Simulation summary

r²SCAN + transition-state theory predicts that H interstitial in amorphous In-Ti-O (In:Ti = 5:1) (N = 155 atoms, sample 6) (remark: a learned potential made the glass; the activation energy is too high, to judge by measurements on In-Ga-Zn oxides) has an Arrhenius Ea of defect diffusivity D, charge +1, 100–400 °C of 1.31 eV and a log10 of the frequency factor D0 for diffusion in cm²/s, charge +1, 100–400 °C of -1.8.
r²SCAN gives lithium fluoride (LiF) (Fm-3m, #225) (pure shear stress on the (111) plane in the [11-2] direction) (remark: past the first instability in r2SCAN) a shortest Li–F bond length at peak stress among bonds present in the unstrained crystal of 1.75 angstrom and a max. Li-F interatomic distance at max. stress (zero-strain neighbor list) of 2.35 angstrom.
HSE06 gives S replacing O in baddeleyite (zirconium(IV) oxide) (charge +1, spin 1/2, on the O site with 3 Zr at a mean 2.09 Å, about C1 symmetry, nucleus: Zr with 6 O at 2.06 to 2.27 Å and 1 S at 2.45 Å, 2.45 Å from the atom with the most spin) (remark: this charge is never the stable one; the isotropic part is numerically unsure by about 3 MHz; the isotropic part lacks core polarization) a smallest-magnitude principal value of the ⁹¹Zr hyperfine tensor of -2.25 MHz, a ⁹¹Zr principal hyperfine coupling constant of intermediate magnitude of -2.81 MHz and a ⁹¹Zr principal hyperfine coupling constant of largest magnitude of -12.0 MHz.
r²SCAN on rescaled PBEsol geometries gives a freestanding 0.68 nm thick membrane with (111) surface orientation, made of platinum (Pt) (Fm-3m, #225) (3-atomic-layer slab, ordered F adsorption on the top side at a coverage of 7.5 × 10¹⁴ atoms/cm², conduction along [10-1] at 300 K) (remark: not checked against measurements) a width-normalized ballistic conductance at ΔEF = -0.2 eV of 13.0 G₀/nm, a width-normalized ballistic conductance at ΔEF = -0.1 eV of 13.0 G₀/nm, a width-normalized ballistic conductance at ΔEF = +0.1 eV of 12.2 G₀/nm and a width-normalized ballistic conductance at ΔEF = +0.2 eV of 11.3 G₀/nm.
HSE06 gives Nb on Si's site in diamond cubic Si (Fd-3m) a magnitude of the Nb displacement from its lattice site for defect charge 0 of 0.27 angstrom.
HSE06-D3(BJ) on r²SCAN+rVV10 geometries gives HfSSe/HfS2 heterobilayer (top/bottom) in AbC/BaC stacking, upper layer S-Hf-Se bottom to top (anion positions in capital letters, lowest plane first, strained to remove the lattice mismatch) (remark: not checked against measurements) an electrostatic potential difference (vacuum above minus vacuum below) of -44.0 mV.
harmonic transition-state theory on RPBE//rev-vdW-DF2 gives the reaction Ru(dmbd)(CO)3* → Ru(CO)3* + dmbd* on Al-terminated RuAl(100) precovered with 1.2 dmbd per nm² (1.61 nm² cell, dmbd: 2,3-dimethylbutadiene) (remark: any barrier to entering the layer is left out; may be too fast, as any rise to the separated fragments isn't counted) a log₁₀ of the reaction probability per gas-surface collision at 300 °C, without blocking by the layer of -12.6.
GGA-PBEsol predicts that the band of the rock of CH3 bonded to C (mixed with the rock of CH2 bonded to C and N; the lower in wavenumber of 2 such; 2 modes per cell) at the reacting site after the step N-H* + Hf(NEtMe)4 → N-Hf(NEtMe)3* + HNEtMe on (NH2 + H)/AlN(10-10) at full coverage (one NH2 atop each surface Al, one H atop each surface N) (0.9 nm² surface cell) (remark: not checked against measurements; the product may have lower forms) has an absolute IR intensity A per cell (E-field perpendicular to the surface) of 1.3 km/mol.
HSE06 on r²SCAN+rVV10 geometries predicts that Be and Ti co-doped wurtzite AlN (8.33% and 8.33% of cation sites, respectively) (fully relaxed, one Al40Be4Ti4N48 SQS, uniform switching through the layered hexagonal (P6_3/mmc) structure) has a theoretical energy band gap (at the transition state) of 2.41 eV.
r²SCAN+rVV10 gives the reaction SiHCl3(g) → SiCl3* + H* (dissociative adsorption) at the two atoms of one dimer (bare Si and bare Si) on 2×1-reconstructed 3C-SiC(001) surface, otherwise fully H-terminated (1.52 nm² supercell) a zero-point energy correction to the activation energy from the adsorbed state of -0.04 eV, a zero-point energy correction to the transition-state energy relative to the separated reactants of -0.02 eV, a ZPE shift of the initial-state adsorption energy (before reaction) of 0.02 eV and a ΔZPE of reaction (separated reactants → product) of 0.05 eV.
transition-state theory with Eckart tunneling on CCSD(T)//ωB97X-D3(BJ) predicts that AlH(CH3)2(g) + CH3CH(CH3)OH(g) → AlH(CH3CH(CH3)O)(CH3)(g) + CH4(g) (remark: the same calculation in ωB97M-V missed its lab check on rates; overstated, as the saddle lies below the reactants) has a log10(k∞/cm³ molecule⁻¹ s⁻¹) at 100 °C of -12.9, a log10(k∞/cm³ molecule⁻¹ s⁻¹) at 200 °C of -13.4, a log10(k∞/cm³ molecule⁻¹ s⁻¹) at 300 °C of -13.7 and a log10(k∞/cm³ molecule⁻¹ s⁻¹) at 400 °C of -13.9.
HSE06-D3(BJ)//r²SCAN+rVV10 with a ωB97M-V cluster correction gives the reaction O-H* + Si(NMe2)4 → O-Si(NMe2)3* + HNMe2 (first ligand exchange) on α-cristobalite SiO2(101) surface with 4.9 single silanol groups/nm² (cell area 1.63 nm²) (remark: not checked against measurements) a pre-reaction adsorption energy (negative = energetically favorable) of -1.02 eV, an energy of reaction ΔEr (reactants and products both separated) of -1.39 eV, a reaction energy from isolated reactants to adsorbed products (before desorption) of -1.69 eV and a desorption energy of the gas-phase product of 0.30 eV.